{"compound": "BaMo6Te8", "space_group": "R-3", "system": "neutral native Te interstitial (Te_i), 30-atom cell", "method": "r²SCAN", "remark": "doubtful: the average over energy may be far from the value at the Fermi level itself, and can even change the other way", "DOS near EF (about ±0.4 eV) [states/eV per atom]": 0.305}